| crystal | space group | system | method | ΘD (elastic) [K] |
|---|---|---|---|---|
| Y2Ir2AlGa2 | Cm | - | MACE-MPA-0 (machine-learned potential) | 285.7 |
| MgSiAsP | I2₁2₁2₁ | SL with (m, n) = (1, 1) | PET-MAD-S 1.6 (machine-learned potential) | 399.6 |
| CsZnP | P63/mmc | - | PBEsol | 259.5 |
| Rb2SrCaAsP | Pmm2 | 1 + 1 superlattice | PET-OMat-S (machine-learned potential) | 172.8 |
| Ca₂SnPbAsP | Pm | SL with (m, n) = (2, 2) | PBEsol | 241.3 |
| Au₂NiGa | I4/mmm | - | PBEsol | 177.8 |
| Sc₂Fe₂CoAl | C2/m | - | PET-OMat-S (machine-learned potential) | 422.7 |
| SrPt₃C | P4mm | - | PBEsol | 264.9 |